Simulation summary

Within r2SCAN + T-matrix, Li on C's site in 4H-SiC (P63mc) (4H polytype, quasi-cubic (k) C site, charge +3, Li relaxed off the site, like an interstitial beside a vacancy) (remark: not checked against measurements; the defect's scattering is probably a little low; a weak resonance can come from the cell's size) is found to have a frequency of resonant phonon scattering of 3.5 THz.